Calculated properties

Q: What does r2SCAN ΔSCF on r2SCAN+rVV10 geometries give for a surface Ni atom (bonded to 6 Al and 4 Ni, and to Cl of the adsorbate; 0.2 Å below the adsorbate-free surface's top heavy atom; one of 2 alike) beside reacted SiCl4 (split into Cl3Si (on Al and Ni) and Cl (on Al and Ni)) on clean NiAl(110) slab (coverage = 1.08/nm2) (remark: its lab check passed, but had no case like this; other products may be lower)?
A: The binding energy of the Ni 2p3/2 photoemission line (zero at the Fermi level, calibrated using one measured line) is 852.45 eV, the ΔE_B(Ni 2p3/2) relative to the substrate line is -0.42 eV, the initial-state contribution to the Ni 2p3/2 core-level shift relative to the substrate peak is -0.37 eV and the final-state term of ΔE_B(Ni 2p3/2) relative to the substrate peak is -0.05 eV.

Q: What does r2SCAN ΔSCF on r2SCAN+rVV10 geometries give for a surface Ni atom (bonded to H and 4 Si, and to Si of the adsorbate; 0.2 Å above the adsorbate-free surface's top heavy atom) beside reacted trisilylamine (split into H7NSi3 (on Ni and Si), H (on Si) and H (on Ni)) on bare NiSi(010), in the setting Pnma, whose b is the shortest axis (coverage 0.89 per nm²) (remark: its lab check passed, but had no case like this; the thin slab distorts; the surface is metastable, as it has a lower form; its calibration, in a metal, may not carry over; other products may be lower)?
A: The binding energy of the Ni 2p3/2 photoemission line (zero at the Fermi level, calibrated using one measured line) is 853.84 eV.